crystal  method  remark  result
GaP₀.₃₁₂₅As₀.₆₈₇₅/Hg₀.₁₈₇₅Zn₀.₃₇₅Mg₀.₄₃₇₅S₀.₄₃₇₅Se₀.₅₆₂₅ interface on GaAs(110)  HSE06 + SOC  this method failed a lab check: barrier for electrons  conduction band lineup (second layer measured from the first layer) -0.254 eV
BaHf0.75Zr0.25O3/La0.5Bi0.5Ga0.25Lu0.75O3 interface on BaHf0.75Zr0.25O3(001)  a dielectric-dependent hybrid + SOC  this method failed a lab check: barrier for electrons  conduction band lineup (second layer measured from the first layer) -0.514 eV
Bi0.5La0.5LuO3/LaLuO3 interface on Bi0.5La0.5LuO3(001)  a dielectric-dependent hybrid + SOC  this method failed a lab check: barrier for electrons  conduction band lineup (second layer measured from the first layer) 2.23 eV
AlSb₀.₈₁₂₅As₀.₁₈₇₅/Al₀.₀₆₂₅Ga₀.₉₃₇₅As₀.₃₁₂₅Sb₀.₆₈₇₅ interface on Al₀.₀₆₂₅Ga₀.₉₃₇₅As₀.₃₁₂₅Sb₀.₆₈₇₅(001)  HSE06 + SOC  -  conduction band lineup (second layer measured from the first layer) -0.344 eV; valence band lineup (first layer measured from the second layer) -0.320 eV; calculated band gap of the first layer 1.34 eV; calculated band gap of the second layer 0.680 eV
GaSb/In₀.₃₁₂₅Al₀.₆₈₇₅As₀.₅₆₂₅Sb₀.₄₃₇₅ interface on GaSb(001)  HSE06 + SOC  -  conduction band lineup (second layer measured from the first layer) 0.0700 eV; valence band lineup (first layer measured from the second layer) 0.526 eV; calculated band gap of the first layer 0.589 eV; calculated band gap of the second layer 1.19 eV
Ga₀.₅₆₂₅In₀.₄₃₇₅As/In₀.₀₆₂₅Al₀.₅₆₂₅Ga₀.₃₇₅As interface on InP(001)  HSE06 + SOC  -  conduction band lineup (second layer measured from the first layer) 0.693 eV; valence band lineup (first layer measured from the second layer) 0.176 eV; calculated band gap of the first layer 0.627 eV; calculated band gap of the second layer 1.50 eV
In₀.₁₈₇₅Al₀.₁₂₅Ga₀.₆₈₇₅As₀.₈₇₅P₀.₁₂₅/In₀.₁₂₅Al₀.₈₁₂₅Ga₀.₀₆₂₅As interface on In₀.₂₅Al₀.₇₅As(001)  HSE06 + SOC  -  conduction band lineup (second layer measured from the first layer) 0.354 eV; valence band lineup (first layer measured from the second layer) 0.340 eV; calculated band gap of the first layer 1.17 eV; calculated band gap of the second layer 1.87 eV
AlAs/AlAs0.875Sb0.125 on GaAs(001)  HSE06 + SOC  -  conduction band lineup (second layer measured from the first layer) -0.0469 eV; valence band lineup (first layer measured from the second layer) -0.301 eV; calculated band gap of the first layer 1.97 eV; calculated band gap of the second layer 1.62 eV
GaN/In₀.₀₆₂₅Al₀.₅₆₂₅Ga₀.₃₇₅N interface on GaN(101̄0)  HSE06 + SOC  -  conduction band lineup (second layer measured from the first layer) 0.371 eV; calculated band gap of the first layer 3.22 eV; calculated band gap of the second layer 3.81 eV
β-Al0.75Ga1.25O3/β-Al0.25Ga1.75O3 on β-Al0.25Ga1.75O3(010)  a dielectric-dependent hybrid + SOC  -  conduction band lineup (second layer measured from the first layer) -0.535 eV; calculated band gap of the first layer 5.85 eV; calculated band gap of the second layer 5.31 eV
Ga₀.₇₅In₀.₂₅As/In₀.₀₆₂₅Al₀.₁₈₇₅Ga₀.₇₅As₀.₇₅Sb₀.₂₅ interface on GaAs(001)  HSE06 + SOC  -  conduction band lineup (second layer measured from the first layer) 0.400 eV; valence band lineup (first layer measured from the second layer) -0.205 eV; calculated band gap of the first layer 0.950 eV; calculated band gap of the second layer 1.14 eV
AlN/Ga₀.₄₃₇₅Al₀.₅₆₂₅N interface on GaN(0001)  HSE06 + SOC  -  conduction band lineup (second layer measured from the first layer) -0.720 eV; calculated band gap of the first layer 5.08 eV; calculated band gap of the second layer 4.22 eV
MgS/Mg₀.₇₅Hg₀.₂₅S interface on ZnSe(001)  HSE06 + SOC  -  conduction band lineup (second layer measured from the first layer) -1.02 eV; valence band lineup (first layer measured from the second layer) -0.642 eV; calculated band gap of the first layer 4.54 eV; calculated band gap of the second layer 2.88 eV
Bi₀.₅La₀.₅InO₃/KTaO₃ interface on SrSnO₃(001)  a dielectric-dependent hybrid + SOC  this method failed a lab check: barrier for electrons  conduction band lineup (second layer measured from the first layer) -1.04 eV
Cd₀.₆₂₅Zn₀.₃₇₅S/Ge interface on GaAs(110)  HSE06 + SOC  this method failed a lab check: barrier for electrons  conduction band lineup (second layer measured from the first layer) 0.274 eV
AlP₀.₃₇₅As₀.₆₂₅/Al₀.₉₃₇₅In₀.₀₆₂₅As interface on GaAs(110)  HSE06 + SOC  -  conduction band lineup (second layer measured from the first layer) 0.130 eV; valence band lineup (first layer measured from the second layer) -0.219 eV; calculated band gap of the first layer 1.99 eV; calculated band gap of the second layer 1.90 eV
AgTaO₃/Y₀.₅La₀.₅ScO₃ interface on PbTiO₃(001)  a dielectric-dependent hybrid + SOC  this method failed a lab check: barrier for electrons  conduction band lineup (second layer measured from the first layer) 2.41 eV
GaP/In₀.₀₆₂₅Al₀.₉₃₇₅As₀.₀₆₂₅P₀.₉₃₇₅ interface on In₀.₀₆₂₅Al₀.₉₃₇₅P(001)  HSE06 + SOC  -  conduction band lineup (second layer measured from the first layer) -0.418 eV; valence band lineup (first layer measured from the second layer) 0.542 eV; calculated band gap of the first layer 2.07 eV; calculated band gap of the second layer 2.20 eV
Ga₀.₃₁₂₅In₀.₆₈₇₅As/In₀.₆₂₅Al₀.₁₈₇₅Ga₀.₁₈₇₅As interface on In₀.₃₇₅Al₀.₆₂₅As(001)  HSE06 + SOC  -  conduction band lineup (second layer measured from the first layer) 0.244 eV; valence band lineup (first layer measured from the second layer) 0.138 eV; calculated band gap of the first layer 0.493 eV; calculated band gap of the second layer 0.876 eV
Ge0.53125Si0.46875/Ge0.40625Si0.59375 interface on Ge0.53125Si0.46875(001)  HSE06 + SOC  -  conduction band lineup (second layer measured from the first layer) -0.128 eV; valence band lineup (first layer measured from the second layer) 0.0752 eV; calculated band gap of the first layer 0.964 eV; calculated band gap of the second layer 0.911 eV
InAs/ZnTe on ZnTe(110)  HSE06 + SOC  this method failed a lab check: barrier for electrons  conduction band lineup (second layer measured from the first layer) 1.57 eV
In0.1875Al0.8125As0.1875Sb0.8125/In0.3125Al0.6875As0.25Sb0.75 on GaSb(001)  HSE06 + SOC  -  conduction band lineup (second layer measured from the first layer) -0.114 eV; valence band lineup (first layer measured from the second layer) -0.0510 eV; calculated band gap of the first layer 1.46 eV; calculated band gap of the second layer 1.29 eV
GaSb/GaSb₀.₈₁₂₅As₀.₁₈₇₅ interface on InAs₀.₆₈₇₅P₀.₃₁₂₅(001)  HSE06 + SOC  -  conduction band lineup (second layer measured from the first layer) -0.256 eV; valence band lineup (first layer measured from the second layer) 0.143 eV; calculated band gap of the first layer 0.662 eV; calculated band gap of the second layer 0.549 eV
In₀.₆₂₅Al₀.₁₈₇₅Ga₀.₁₈₇₅As₀.₈₇₅P₀.₁₂₅/InP interface on InP(001)  HSE06 + SOC  -  conduction band lineup (second layer measured from the first layer) 0.106 eV; valence band lineup (first layer measured from the second layer) 0.310 eV; calculated band gap of the first layer 0.968 eV; calculated band gap of the second layer 1.38 eV